Compound & Space group & Case & Functional & Remark & Result \\
\hline
Li2Te & P4/nmm & - & SG4 & - & computed smallest direct gap 2.255 eV \\
ZnWF6 & P312, trigonal & - & DFT (PBEsol) & doubtful: a missing or small moment may come from starting with too little spin, or none & density of states within about 0.2 eV of the Fermi level 1.672 states/eV per atom \\
B3 beryllium selenide & - & - & DFT (r2SCAN) & - & volume 17.2 Å³ per atom \\
BaZnGa2Al & I-4m2 & +2% uniaxial strain along [001] & DFT (PBEsol) & - & density of states within about 0.2 eV of the Fermi level 0.314 states/eV per atom; energy relative to the unstrained cell 1.715 meV/atom; uniaxial stress, positive in tension 1.303 GPa \\
Ti2SiGe3 & P3m1, trigonal & - & PBEsol+DMFT & - & largest lasting moment of a d shell in the paramagnet 0.068 μB; largest instantaneous moment of a d shell 1.577 μB \\
TiNbMo3 & R3m, rhombohedral & - & DFT (r2SCAN) & - & density of states within about 0.2 eV of the Fermi level 0.655 states/eV per atom; Drude plasma energy (mean over directions) 5.432 eV; Drude plasma energy (in the basal plane) 5.495 eV; Drude plasma energy (along c) 5.304 eV; resistivity times mean free path, ρλ (mean over directions) 9.130 10⁻¹⁶ Ω m²; resistivity times mean free path, ρλ (in the basal plane) 8.443 10⁻¹⁶ Ω m² \\
V6IrGe & Pm-3, cubic & - & PET-OMat-S (machine-learned potential) & - & shear modulus (Hill average) 99.59 GPa; Young's modulus (Hill average) 256.5 GPa; elastic constant C11 381.3 GPa; elastic constant C12 111.5 GPa; elastic constant C44 81.14 GPa; Poisson's ratio (Hill average) 0.288 \\
Ge3Si5 & P-43m & - & hybrid DFT (HSE06) & - & computed band gap 1.08 eV \\